Computed values

Formula	Symmetry	Functional	Result
ScVSe2Te2	#187	WC	density of states within about 0.2 eV of the Fermi level 0.630 states/eV per atom; spin polarisation near the Fermi level 0.99 %; largest spin moment on one atom 1.007 μB
CoTe	P63/mmc	DFT-PBE	volume 18 Å³/atom